First-principles data

formula & symmetry & system & method & remark & defect formation energy [eV] \\
\hline
Ba2ScTaO6 & P4/mmm & neutral O interstitial, 40-atom cell, from the pure elements & LDA & doubtful: it includes the strain energy of another functional's geometry & 0.01 \\
ZrRuAu$_{2}$ & P4/mmm, #123 & N$_{i}^{0}$ center, vs. pure elements, 32 atoms/cell & PET-MAD-S 1.6 (machine-learned potential) & - & 0.44 \\